AlGa₂P₃ (P3m1), -1% (0001) biaxial strain by PBEsol → cell parameter a 3.814 Å, lattice parameter c 9.482 Å, crystallographic density Dx 3.605 g/cm³, mean nearest-neighbor separation 2.344 Å, minimum first-shell coordination distance d_min of P 2.342 Å, maximum first-shell P–neighbour separation r_max 2.365 Å